We ran r2SCAN meta-GGA on the (100) surface of YBiSe in P4/nmm (6.3 Å film) (remark: doubtful) and found that its density of states N(E) averaged over approximately E_F ± 0.2 eV is 0.648 states/eV per atom.